First-principles data

the reaction Ta(CH3)3Cl2* → Ta(CH3)2Cl2* + CH3* on Si-terminated TaSi2(10-12) precovered with 6.5 CH3 per nm² (1.53 nm² cell) was studied in rev-vdW-DF2 (remark: this method missed its lab check on clean surfaces' barriers; the surface itself rearranges; the layer rearranges into a higher form than its reference, and a lower one may exist; it binds differently on the clean surface), where its coverage-induced shift of the transition-state energy from its clean-surface value, both relative to the gas phase equals 1.77 eV. interstitial O near the interface of Al2SiO5 on GaN(0001) (5.4 Å into the GaN from interface 2, the N face, (000-1), of GaN against Al2SiO5, bonded to 4 Ga at charge +2, bonded to 3 Ga at charge -2) was studied in r2SCAN (remark: one site in one model; the same calculation in HSE06 missed its lab check), where its 0/-2 trap level above the GaN valence band edge equals 2.19 eV. Within PBEsol on HSE06 geometries, Ta_Hf-Mg_Hf in m-hafnium dioxide (charge -2, spin 1/2, about C1 symmetry, nucleus: Hf with 7 O at 2.05 to 2.24 Å, 3.43 Å from the atom with the most spin) is found to have a local spin population from Voronoi analysis of 0.012 electrons. Within HSE06, an Ag_i center in β-trisilicon tetranitride (roughly C_3h geometry, net charge 0, spin-1/2 state) is found to have a combined contribution of all silver atoms to the net spin magnetisation of 0.43 electrons, a combined contribution of all nitrogen atoms to the net spin magnetisation of 0.46 electrons and a combined contribution of all silicon atoms to the net spin magnetisation of 0.11 electrons. F on N's site with added H near the interface of Al2O3 on GaN(0001) (interface 1 (Al2O3 on Ga-polar GaN(0001)), 4.7 Å into the GaN) was studied in HISS (remark: one site in one model; not checked against measurements), where its Eb(H) at constant q = +1 (vs. free H atom, Eb > 0 means bound) equals 2.81 eV, its H binding energy Eb (free-atom reference, positive if bound, EF at GaN midgap) equals 1.57 eV and its energy cost of removing the bound H as a free atom with EF at the conduction band edge of GaN equals 1.65 eV. Within PBEsol on HSE06 geometries, Y on Ge's site in rutile GeO2 (P42/mnm) (charge +1, spin 1, about C2v symmetry, nucleus: Ge with 6 O at 1.79 to 1.94 Å, 1.94 Å from the atom with the most spin, mean of 2 alike) (remark: not a gapped ground state in this method; the isotropic part lacks core polarization) is found to have a ⁷³Ge Fermi contact hyperfine interaction of 3.96 MHz and a b(⁷³Ge) (hyperfine tensor with A∥ = a + 2b) of 0.07 MHz. V_C-Mg_C in diamond (carbon) (charge +1, spin 3/2, about C2h symmetry, nucleus: C with 4 C at 1.53 to 1.55 Å, 2.4 Å from the atom with the most spin, mean of 2 alike) was studied in r2SCAN on HSE06 geometries (remark: a state with opposed spins is lower; the ground state is unsure), where its local spin population from Voronoi analysis equals 0.036 electrons. a single Cu adatom on monolayer 1T-PtS2 was studied in HSE06//r2SCAN+rVV10 (remark: the same calculation in r2SCAN+rVV10 missed its lab check on barriers; the program warned about an electronic state; may depend on the cell and k-mesh), where its minimum activation energy for surface diffusion by hopping equals 0.213 eV. Within r2SCAN, an O dangling bond (backed by one Si) with added OH near the interface of SiO2 on Si(001) (model 2) (in the amorphous SiO2, 3.8 Å away from interface 2) (remark: one site in one model; its depth differs with its charge; the site was built around H, so may be tight; a lower structure may be missing; not checked against measurements) is found to have a binding energy (positive if bound) relative to a free OH radical, Fermi level at the VBM of Si of 1.46 eV, an E_bind (gas-phase OH radical reference, >0 = bound), EF at midgap of Si of 1.08 eV and an Eb (>0 bound, free OH radical reference) with EF at the CBM of Si of 0.70 eV. GaSb (F-43m) with 6.25% of the Sb atoms replaced by Te (1.1×10²¹ cm⁻³) (periodically arranged neutral impurities, cell dimensions from r2SCAN+rVV10 for the undoped crystal, no spin-orbit interaction) was studied in TASK on r2SCAN geometries (remark: not checked against measurements; the sampled k-points may miss some valleys), where its EF − EC equals 0.717 eV. Within rev-vdW-DF2, the reaction H2* + Cl* → HCl* + H* on Al-terminated Ni2Al3(10-11) (remark: not checked against measurements) is found to have a ΔEr (each adsorbed species calculated separately) of 1.42 eV. Ga_Si-Al_Si in alpha-quartz silicon dioxide (charge -1, spin 1/2, about C1 symmetry, nucleus: Ga with 4 O at 1.78 to 1.90 Å, part of the defect, 1.9 Å from the atom with the most spin) was studied in PBEsol on HSE06 geometries, where its e²qQ/h for ⁶⁹Ga equals 26.2 MHz and its local spin population from Voronoi analysis equals -0.005 electrons.